Calculated properties

[perturbation theory (r2SCAN)] ordered PbAs0.25P0.75 (P-1, no. 2): electronic dielectric constant supplied to AMSET = 16.2
[perturbation theory (r2SCAN)] ordered GeSiBr0.5Cl0.5 (P-3m1, no. 164), temperature: 300, bands: hse06, carriers: electrons, doping: 19: electronic dielectric constant supplied to AMSET = 7.2
[perturbation theory (r2SCAN)] In2Se3 (P21, no. 4), temperature: 600, bands: hse06, carriers: electrons, doping: 19: electronic dielectric constant supplied to AMSET = 8.5
[perturbation theory (r2SCAN)] PbSnGeTe3 (Cm), temperature: 600, bands: hse06, carriers: holes, doping: 19: electronic dielectric constant supplied to AMSET = 30.1
[perturbation theory (r2SCAN)] ordered Mg0.25Hg0.25Cd0.5S (I-42m, no. 121): electronic dielectric constant supplied to AMSET = 5.5
[perturbation theory (r2SCAN)] InS (P63/mmc, no. 194), temperature: 900, bands: hse06, carriers: holes, doping: 19: electronic dielectric constant supplied to AMSET = 5.8
[perturbation theory (r2SCAN)] Pb2PoTe (Fd-3m, no. 227), temperature: 300, bands: hse06, carriers: holes, doping: 19: electronic dielectric constant supplied to AMSET = 28.4
[perturbation theory (r2SCAN)] MoO4Pb (I41/amd, no. 141), temperature: 900, bands: hse06, carriers: electrons, doping: 19: electronic dielectric constant supplied to AMSET = 4.1
[perturbation theory (r2SCAN)] Se2Sn3Te (Pnma, no. 62), temperature: 600, bands: hse06, carriers: electrons, doping: 19: electronic dielectric constant supplied to AMSET = 16.7
[perturbation theory (r2SCAN)] Au3InO6 (C2/m, no. 12), temperature: 900, bands: hse06, carriers: electrons, doping: 19: electronic dielectric constant supplied to AMSET = 6.8
[perturbation theory (r2SCAN)] MgSb2 (I4122, no. 98), temperature: 900, bands: hse06, carriers: electrons, doping: 19: electronic dielectric constant supplied to AMSET = 13.8
[perturbation theory (r2SCAN)] Ag3Au3Sn10P12 (R3m), temperature: 600, bands: hse06, carriers: holes, doping: 19: electronic dielectric constant supplied to AMSET = 18.4
[perturbation theory (r2SCAN)] InSbSe (Pnma, no. 62), temperature: 600, bands: hse06, carriers: electrons, doping: 19: electronic dielectric constant supplied to AMSET = 10.1
[perturbation theory (r2SCAN)] AsCuPYZn (P3m1, no. 156), temperature: 900, bands: hse06, carriers: electrons, doping: 19: electronic dielectric constant supplied to AMSET = 16.6
[perturbation theory (r2SCAN)] AgCuSc2Te4 (P3m1, no. 156), temperature: 900, bands: hse06, carriers: electrons, doping: 19: electronic dielectric constant supplied to AMSET = 11.6
[perturbation theory (r2SCAN)] Ba4PtP2 (I-42d), temperature: 600, bands: hse06, carriers: electrons, doping: 19: electronic dielectric constant supplied to AMSET = 10.5